Q: What does binary-encounter-Bethe (BEB) theory on G0W0 levels//ωB97X-D3(BJ) give for gaseous GaMe(iPr) (name: isopropyl(methyl)gallium) (remark: not checked against measurements)?
A: The total electron-impact ionization cross section at 8 eV is 0.186 Å², the total electron-impact ionization cross section at 10 eV is 0.659 Å², the total electron-impact ionization cross section at 12 eV is 1.25 Å², the total electron-impact ionization cross section at 15 eV is 2.96 Å², the total electron-impact ionization cross section at 20 eV is 6.63 Å² and the total electron-impact ionization cross section at 30 eV is 11.6 Å².

Q: What does binary-encounter-Bethe (BEB) theory on G0W0 levels//ωB97X-D3(BJ) give for gaseous MoCp(CO)3 (name: tricarbonyl(cyclopentadienyl)molybdenum) (remark: not checked against measurements)?
A: The total electron-impact ionization cross section at 8 eV is 0.0964 Å², the total electron-impact ionization cross section at 10 eV is 1.08 Å², the total electron-impact ionization cross section at 12 eV is 2.49 Å², the total electron-impact ionization cross section at 15 eV is 4.68 Å², the total electron-impact ionization cross section at 20 eV is 10.0 Å² and the total electron-impact ionization cross section at 30 eV is 18.1 Å².

Task: estimate the binary-encounter-Bethe (BEB) theory on Hartree-Fock orbitals with an ωB97M-V threshold result for gaseous Ge(MeCp)2 (name: bis(methylcyclopentadienyl)germanium) (remark: not checked against measurements).
Answer: total electron-impact ionization cross section at 8 eV 0.117 Å², total electron-impact ionization cross section at 10 eV 1.48 Å², total electron-impact ionization cross section at 12 eV 3.54 Å², total electron-impact ionization cross section at 15 eV 6.51 Å², total electron-impact ionization cross section at 20 eV 12.8 Å² and total electron-impact ionization cross section at 30 eV 22.2 Å²

Task: estimate the binary-encounter-Bethe (BEB) theory on G0W0 levels//ωB97X-D3(BJ) result for gaseous Hf(MeCp)(NMe2) (name: (dimethylamido)(methylcyclopentadienyl)hafnium) (remark: not checked against measurements; a ground state's spin is unsure; spin-contaminated).
Answer: total electron-impact ionization cross section at 8 eV 1.34 Å², total electron-impact ionization cross section at 10 eV 3.14 Å², total electron-impact ionization cross section at 12 eV 5.12 Å², total electron-impact ionization cross section at 15 eV 8.51 Å², total electron-impact ionization cross section at 20 eV 15.0 Å² and total electron-impact ionization cross section at 30 eV 23.6 Å²

Q: What does binary-encounter-Bethe (BEB) theory on Hartree-Fock orbitals with an ωB97M-V threshold give for gaseous Mg(SiMe3)2 (name: bis(trimethylsilyl)magnesium) (remark: not checked against measurements)?
A: The total electron-impact ionization cross section at 8 eV is 0.359 Å², the total electron-impact ionization cross section at 10 eV is 1.34 Å², the total electron-impact ionization cross section at 12 eV is 2.83 Å², the total electron-impact ionization cross section at 15 eV is 5.78 Å², the total electron-impact ionization cross section at 20 eV is 12.7 Å² and the total electron-impact ionization cross section at 30 eV is 21.5 Å².

Q: What does binary-encounter-Bethe (BEB) theory on G0W0 levels//ωB97X-D3(BJ) give for gaseous Fe(C4H6)(CO) (name: (butadiene)(carbonyl)iron) (remark: not checked against measurements; spin-contaminated)?
A: The total electron-impact ionization cross section at 8 eV is 0.130 Å², the total electron-impact ionization cross section at 10 eV is 0.742 Å², the total electron-impact ionization cross section at 12 eV is 1.57 Å², the total electron-impact ionization cross section at 15 eV is 3.20 Å², the total electron-impact ionization cross section at 20 eV is 6.72 Å² and the total electron-impact ionization cross section at 30 eV is 12.1 Å².

Task: estimate the binary-encounter-Bethe (BEB) theory on G0W0 levels//ωB97X-D3(BJ) result for gaseous Hf(NMe2)2(OEt) (name: bis(dimethylamido)(ethoxo)hafnium) (remark: not checked against measurements).
Answer: total electron-impact ionization cross section at 8 eV 0.723 Å², total electron-impact ionization cross section at 10 eV 1.87 Å², total electron-impact ionization cross section at 12 eV 3.41 Å², total electron-impact ionization cross section at 15 eV 6.45 Å², total electron-impact ionization cross section at 20 eV 13.1 Å² and total electron-impact ionization cross section at 30 eV 22.4 Å²

Task: estimate the binary-encounter-Bethe (BEB) theory on G0W0 levels//ωB97X-D3(BJ) result for gaseous Mo(CO)4(N2) (name: tetracarbonyl(dinitrogen)molybdenum) (remark: not checked against measurements).
Answer: total electron-impact ionization cross section at 8 eV 0.00544 Å², total electron-impact ionization cross section at 10 eV 1.00 Å², total electron-impact ionization cross section at 12 eV 1.99 Å², total electron-impact ionization cross section at 15 eV 3.32 Å², total electron-impact ionization cross section at 20 eV 7.15 Å² and total electron-impact ionization cross section at 30 eV 13.6 Å²

Task: estimate the binary-encounter-Bethe (BEB) theory on G0W0 levels//ωB97X-D3(BJ) result for gaseous Mo(EtCp)H2 (name: (ethylcyclopentadienyl)dihydridomolybdenum) (remark: not checked against measurements).
Answer: total electron-impact ionization cross section at 8 eV 0.0350 Å², total electron-impact ionization cross section at 10 eV 0.776 Å², total electron-impact ionization cross section at 12 eV 2.40 Å², total electron-impact ionization cross section at 15 eV 5.36 Å², total electron-impact ionization cross section at 20 eV 10.8 Å² and total electron-impact ionization cross section at 30 eV 18.2 Å²

Q: What does binary-encounter-Bethe (BEB) theory on G0W0 levels//ωB97X-D3(BJ) give for gaseous ZnMe(Me-amd) (name: (N,N'-dimethylacetamidinato)(methyl)zinc) (remark: not checked against measurements)?
A: The total electron-impact ionization cross section at 8 eV is 0.0335 Å², the total electron-impact ionization cross section at 10 eV is 0.496 Å², the total electron-impact ionization cross section at 12 eV is 1.35 Å², the total electron-impact ionization cross section at 15 eV is 3.33 Å², the total electron-impact ionization cross section at 20 eV is 7.75 Å² and the total electron-impact ionization cross section at 30 eV is 14.2 Å².